| formula | symmetry | system | functional | result | experiment |
|---|---|---|---|---|---|
| β-trisilicon tetranitride | P6$_{3}$/m | (0001) slab, 4.4 Å film | RPBE | electron affinity 4.47 eV | Si3N4 (amorphous): electron affinity 2.1 eV |
| Ti$_{5}$Al$_{2}$C$_{3}$ | R$\bar{3}$m | neutral Va$_{\mathrm{Ti}}$ defect (site 1 of 3), 40-atom cell | PBEsol | mean outward shift of the defect site's first shell of neighbours 0.078 Å; largest shift of a host atom 0.079 Å | - |
| In$_{3}$PAsSb | P3m1 | - | PET-MAD-S 1.6+D3(BJ) (machine-learned potential) | lowest optical phonon at the zone centre (negative if imaginary) 36.14 cm⁻¹ | - |
| Nb$_{2}$C (niobium hemicarbide) | P$\bar{3}$m1 | (11$\bar{2}$0) slab, 6.3 Å film | PBE | surface energy 3.05 J/m2 | - |